Simulation summary

Calculations on Cr1 La2 Ni1 O6 in Fm-3m, no. 225 with DFT-PBEsol yield a formation enthalpy of -2.6 eV/atom. Calculations on Al1 Zn1 in Fd-3m, no. 227 with DFT-PBE (remark: doubtful: it includes the strain energy of another functional's geometry) yield a formation enthalpy of 0.1 eV/atom. With MACE-MPA-0 (machine-learned potential), we obtain for Bi2 S1 Se1 Te1 in R3m, no. 160 (R3m ordered phase, 50% dissimilar pairs) (remark: doubtful: it includes the strain energy of another functional's geometry) a formation enthalpy of -0.3 eV/atom. Calculations on ordered KTa0.5Nb0.5O3 in P4/mmm, no. 123 with DFT-PBE yield a formation enthalpy of -2.6 eV/atom.